gas-phase proton-transfer reaction Ga(NH2)F2 + NH3 → Ga(NH2)2F + HF / PW6B95-D3(BJ)//ωB97X-D3(BJ) / ΔH_rxn at 298 K: 45.0 kJ mol⁻¹
an extra S atom in amorphous WSi2, mean over cells, without zero-point energy / RPBE on rescaled r2SCAN geometries (remark: not checked against measurements; a most stable site has a host atom moved to another place, and a lower one may have been missed; for H in metallic glasses such barriers are mostly above the measured ones; a learned potential made the glass) / activation energy for diffusion: 3.09 eV
gaseous Nb(SiH3)F4, name: tetrafluoro(silyl)niobium / binary-encounter-Bethe (BEB) theory on G0W0 levels//ωB97X-D3(BJ) (remark: not checked against measurements) / total electron ionization cross section at 12 eV: 0.197 Å² / total electron ionization cross section at 15 eV: 0.909 Å² / total electron ionization cross section at 20 eV: 3.42 Å² / total electron ionization cross section at 30 eV: 7.64 Å² / total electron ionization cross section at 50 eV: 11.4 Å² / total electron ionization cross section at 70 eV: 12.6 Å²
hydroxylated monoclinic HfO2(001), with 7.6 bridging OH per nm², reaction O-H* + O-SiH3* → (O)2SiH2* + H2 (later ligand exchange; following O-H* + SiH3(NiPr2) → O-SiH3* + HNiPr2; the grafted Si is bonded to one O of the surface), 1.06 nm² cell / r2SCAN+rVV10 (remark: this method missed its lab check on barriers; may be largely strain) / energy barrier: 0.82 eV / reverse barrier height measured from the adsorbed product state: 0.74 eV
polar Pca2₁ HfO2 containing In on 6.25% of cation sites together with compensating O-site vacancies on 1.56% of O sites, coherent with the (001) plane of the polar phase at -2% biaxial strain, in its own most stable orientation, one SQS supercell (Hf30In2O63) / r2SCAN+rVV10 / cell volume normalized per cation site: 33.19 Å^3 / mean biaxial stress (tension positive): -1.2 GPa
calcium-doped tetragonal Hf0.5Zr0.5O2 (space group P42/nmc) with Ca on 6.25% of its cation sites and compensating vacancies on 3.12% of its O sites, coherent with the (111) plane of the polar phase at +2% biaxial strain, in its own most stable orientation, one SQS supercell (Hf15Zr15Ca2O62) / r2SCAN meta-GGA (remark: the same calculation in r2SCAN+rVV10 missed its lab check; the tetragonal cell is distorted, and is tetragonal only on average) / relative energy with respect to the ferroelectric Pca2_1 film: -23.6 meV per formula unit
intermediate in the aqueous cleavage of the Si-H bond of Si(OH)-H on an edge of a ten-atom cage cut from silicon and capped with H, as on a (100) face (a cluster model of silicon) by NH2O⁻, 3 further explicit waters, etchant at 1 mol/L, associative path; at this point: adduct / B3LYP-D4/C-PCM / length of the Si–H bond to the leaving group: 1.501 angstrom
non-crystalline In-Ga oxide of metal composition In:Ga = 3:1, O atom (neighbours In at 2.17 Å (which has 5 O), In at 2.19 Å (5 O), In at 2.26 Å (4 O), In at 2.32 Å (5 O); 2.41 Å from the defect) at an O vacancy (charge 0; the missing O was bonded to 3 In; nearest metals In at 1.6 Å, In at 1.8 Å, In at 2.3 Å, Ga at 3.6 Å and In at 3.8 Å) / r2SCAN ΔSCF (remark: not checked against measurements; a learned potential made the glass) / O 1s core-level binding energy shift relative to the O average in the defect-free film: 0.18 eV
(111) face of copper with one palladium atom incorporated substitutionally in its first atomic layer / rev-vdW-DF2 (remark: this method missed its lab check on pure metals) / formation energy of substitutional Pd on the Cu site (referenced to the elemental solids): -0.48 eV / energy of segregation from the corresponding site 4.1 Å deep to this site (negative if favorable): -0.06 eV
hydroxylated (111)-oriented slab of bixbyite In2O3 with 3.4 bridged OH groups per nm², O atom (in C2F3O2; bonded to C, and to In of the surface; one of 2 alike) of the adsorbed product of the step OH* + CF3COOH → O2CCF3* + H2O, surface coverage 0.56 nm⁻² / HSE06 ΔSCF on r2SCAN+rVV10 geometries (remark: not checked against measurements; the product may have lower forms) / chemical shift ΔE_b of the oxygen 1s binding energy relative to oxygen bonded to carbon in CF3COOH vapour: -2.82 eV
SiH3N(CH3)2* on Ni–Si-terminated NiSi(111) with 1.9 preadsorbed Cp groups per nm², periodic surface cell of 1.54 square nanometres / RPBE//rev-vdW-DF2 (remark: the same calculation in rev-vdW-DF2 missed its lab check on clean surfaces; an adsorbed state may be short-lived; it may split as it lands; the clean surface's cell may differ in width) / change in E_ads with respect to the pristine surface (positive = less strongly bound): 0.56 eV
beta-Si3N4 [P63/m], C on N's site next to a vacancy of N, on the N site with 3 Si neighbours at a mean 1.73 Å and the N site with 3 Si neighbours at a mean 1.74 Å, net spin 0 μB at charge +2 and 1 μB at charge +1, in a metastable form at charge +1 / DD-r2SCAN (remark: one charge is never the lowest (negative U); such values missed their lab check) / Franck–Condon shift d_FC in charge state +2, from the geometry of charge state +1: 1.74 eV / Huang–Rhys factor in charge state +2, starting from the geometry of charge state +1: 53 / ħΩ (charge +2, +2/+1 configuration coordinate): 30 meV / Franck–Condon shift d_FC in charge state +1, from the geometry of charge state +2: 2.08 eV / Huang–Rhys factor in charge state +1, starting from the geometry of charge state +2: 53 / ħΩ (charge +1, +2/+1 configuration coordinate): 36 meV
bare ZrN(100) following fluorine adsorption, 7.2 × 10¹⁴ cm⁻² F added, removal of one surface atom as ZrF4(g), in-plane supercell area: 0.84 nm2 / RPBE//r2SCAN+rVV10 (remark: not checked against measurements; an upper bound) / energy required for removal at the least strongly held site found, any ligands being taken from the surface: 2.47 eV
second transition state for Al–N bond cleavage in Al(OH)2(H2O)-NHAl(OH)2(H2O) (AlN cluster model) by NH3 in aqueous solution, 3 further explicit waters, etchant at 1 mol/L, a path on which the metal first binds the new group; at this point: Al-N breaks / B3LYP-D4/C-PCM / magnitude of the imaginary frequency ν‡: 92 cm^-1
pristine Mo(110), band of the antisymmetric C-H stretch of CH3 bonded to three Mo (one mode per cell) at the reacting site after the step AlMe2(OiPr) → AlMe(OiPr)* + Me*, slab model with a cell area of 1.1 nm² / rev-vdW-DF2 (remark: not checked against measurements; the product may have lower forms) / IR band intensity per simulation cell (electric field along the surface normal): 0.0 km/mol
amorphous form of Ga2O3, Ga atom (bonded to 5 O at 1.86 to 2.05 Å), non-defective cell, melt-quench realization 7 / HSE06 on r2SCAN geometries (remark: such values missed their lab check; a learned potential made the glass) / gallium-71 quadrupolar coupling C_Q: -14.6 MHz
fluorinated wurtzite ZnO(10-10) with 11.9 F per nm², surface Zn atom (bonded to O and 2 F, and to 2 F of the adsorbate; 2.7 Å below the adsorbate-free surface's top heavy atom) beside reacted F2 (split into 2 × F (on Zn)), surface coverage 0.75 nm⁻² / r2SCAN ΔSCF on r2SCAN+rVV10 geometries (remark: its lab check passed, but had no case like this; the surface is metastable, as it has a lower form; other products may be lower) / Zn 2p3/2 core-level shift with respect to the substrate line: 1.09 eV / Zn 2p3/2 initial-state shift vs. the substrate line: 0.29 eV / ΔBE_final(Zn 2p3/2) vs. substrate peak: 0.80 eV
non-crystalline In-Zn oxide of metal composition In:Zn = 2:1, O atom (bonded to 3 In at 2.13 to 2.17 Å), non-defective cell, melt-quench realization 5 / r2SCAN meta-GGA (remark: such values missed their lab check; a learned potential made the glass) / oxygen-17 quadrupolar coupling C_Q: 4.51 MHz / quadrupolar asymmetry: 0.43
oxygen vacancy near the interface of (0001)-oriented GaN with Al2SiO5, interface 1: Ga-polar GaN (0001) vs. amorphous Al2SiO5, site 3.0 Å inside the Al2SiO5, bonded to 1 Al + 1 Si / HISS (remark: one site in one model; a metastable level in HSE06; the same calculation in HSE06 missed its lab check) / (+1/0) charge transition level above the VBM of GaN: 1.86 eV
α-AlF3(01-12) with one extra AlF3 formula unit, ligand transfer F* + HI → I* + HF, which hands I to the added Al atom (originally bonded to 5 F), in-plane supercell area: 1.92 nm2 / r2SCAN+rVV10 / ZPE correction to the activation energy from the adsorbed state: -0.05 eV / ZPE correction to the transition-state energy (vs. separated reactants): 0.00 eV / ΔZPE of adsorption before reaction: 0.06 eV / zero-point energy correction to the reaction energy, from separated reactants to separated products: 0.05 eV
GaN, complex of S at the N position and Mn at the Ga position, total spin moment of 4 μB in the +1 charge state and 5 μB in the 0 charge state, with a metastable structure in the +1 charge state / HSE06 + one-dimensional multiphonon theory (remark: the carrier changes its orbital on the way; other routes probably dominate; such values missed their lab check badly, and real capture can be far faster) / direct non-radiative multiphonon capture cross-section for electrons at 300 K, defect initially in charge state +1: 2.3e-19 cm² / direct non-radiative multiphonon capture cross-section for electrons at 150 K, defect initially in charge state +1: 8.9e-20 cm² / direct non-radiative multiphonon capture cross-section for electrons at 450 K, defect initially in charge state +1: 9.5e-19 cm² / electron capture coefficient C_n at 300 K by direct multiphonon capture, initial charge state +1: 6.1e-12 cm³/s / E_a of the electron capture cross section around 300 K, defect initially in charge state +1: 0.07 eV
H at an interstitial site in low-density amorphous InGaZnO4, ρ = 5.53 g cm⁻³, S5 (168-atom structural model) / r2SCAN + transition-state theory (remark: a learned potential made the glass; the activation energy is too high, to judge by measurements) / log₁₀ D_q (cm² s⁻¹), q = +1, at 100 °C: -20.4
Hf [P63/mmc], Cl trapped at a vacancy, Cl next to 5 Hf, including the vacancy's formation, Cl taken from Cl2 gas / r2SCAN+rVV10 on rescaled r2SCAN geometries (remark: not checked against measurements) / dissolution energy neglecting zero-point vibrations: 0.56 eV / zero-point-corrected dissolution energy (zero-point term from r²SCAN): 0.59 eV
Zn4SeS3 [P-43m], interstitial Fe, an ordered alloy / DD-RSH-CAM (remark: a lower state may be missing; this method missed its lab check on levels) / luminescence band width at 300 K for capture of a hole by the defect with charge +1: 0.40 eV
zinc-blende ZnS, Er at the Zn position, Δμ_i = 0 for all elements, relative to the elemental phases / rev-vdW-DF2 with HSE06 band edges (remark: the guest's 4f shell is frozen; not checked against measurements) / formation energy for E_F in the middle of the band gap: -1.48 eV / ground-state defect charge for E_F − E_V = E_g/2: 1 e
InGaAs2, In PKA, ZB with CuAu ordering, 4 As nearest neighbours, 144-atom cell, 0 K, PKA direction [-0.48 -0.73 1], 14° off the nearest-neighbour bond, straight-line miss distance 0.6 Å at the As atom 2.5 Å ahead, single run at 10.9 eV / r2SCAN molecular dynamics / elapsed time t at peak PE: 151.1 fs / recoil atom displacement at peak potential energy: 1.96 angstrom / minimum As–As pair separation r_min attained in the simulation box: 2.18 angstrom / shortest As-Ga interatomic distance in the supercell during the trajectory: 2.32 angstrom / shortest As-In interatomic distance in the supercell during the trajectory: 1.94 angstrom / minimum Ga–Ga pair separation r_min attained in the simulation box: 3.53 angstrom
antipolar o-HfO2 (Pbca) with 3.12% Be cation substitution compensated by 1.56% vacancies on the O sublattice, coherent with the (111) plane of the polar phase at 0% biaxial strain, in its own most stable orientation, one SQS supercell (Hf31BeO63) / GGA-PBEsol (remark: not checked against measurements) / relative energy with respect to the ferroelectric Pca2_1 film: -9.6 meV per formula unit
amorphous mixed oxide of indium, gallium and zinc in the atomic proportions 1:1:2, Ga atom (neighbours O at 1.84, 1.84, 1.88 and 2.11 Å; H at 1.90 Å; nearest metal Zn at 2.94 Å; 1.9 Å from the defect) at an O vacancy holding one H (charge 0; as H on metal; the missing O was bonded to 1 In, 1 Ga and 2 Zn; nearest metals In at 1.6 Å, Zn at 2.3 Å, Zn at 2.4 Å, Ga at 2.4 Å and Ga at 3.5 Å) / r2SCAN meta-GGA (remark: a learned potential made the glass; this form is never the stable one in HSE06) / atomic s spin population ρ_s in the PAW sphere: 0.005 electrons / spin-up minus spin-down p occupancy of the atom's PAW sphere: 0.014 electrons / local d spin magnetization in the PAW sphere: 0.009 electrons
N_i in a supercell of a-Ta2O5 between TiN(001) electrode slabs with an added 5.2 O per nm², interface #1, 0.8 Å from the electrode's outermost atomic layer, 8.6×10¹³/cm² / GGA-PBEsol (remark: one site in one model; not checked against measurements) / formation energy with E_F at the electrode Fermi level, relative to N2 molecules: 1.77 eV
amorphous mixed oxide of indium, gallium and zinc in the atomic proportions 1:4:1, H atom (of a hydroxyl; nearest O at 0.983 and 1.70 Å; its O has Ga at 1.89 Å (which has 3 O), In at 2.22 Å (6 O)) at an O vacancy holding two H (charge +2; as one H on metal and a hydroxyl; the missing O was bonded to 3 Ga; nearest metals Ga at 1.5 Å, Zn at 2.9 Å, Ga at 3.0 Å, Ga at 3.0 Å and Ga at 3.0 Å) / HSE06 on r2SCAN geometries (remark: such values missed their lab check, which had only other elements; a learned potential made the glass; includes a lasting rearrangement of the glass) / ²H quadrupole coupling constant C_Q: 0.234 MHz / quadrupolar asymmetry: 0.09
one Br atom on free-standing graphene with a four-atom hole (one C and its three neighbours) whose 6 rim atoms each carry one H / rev-vdW-DF2 on r2SCAN+rVV10 geometries (remark: barely checked against measurements) / energy required to remove the atom from its most stable site to the free-atom state: 1.50 eV / formation energy at the deepest site with ½ Br2 as reference: -0.26 eV / relative stability vs an adatom on the pristine sheet at the deepest site (negative = more stable): -0.63 eV
monolayer MoS2 decorated with Cl at 2.9 per nm², recoil ejection of MoCl3 from the surface, single-trajectory MD, 1.534 eV recoil of the whole MoCl3 group along the outward surface normal, 2 Mo-S bonds to the surface, Mo 2.06 Å below the highest atom, 1.40 nm² cell, 0 K, departing fragment including ligands taken along by the kicked atoms and excluding any that broke off / r2SCAN molecular dynamics / highest inward force on the departing fragment: 1.67 eV/Å / rise of the departing fragment at the greatest force: 0.46 angstrom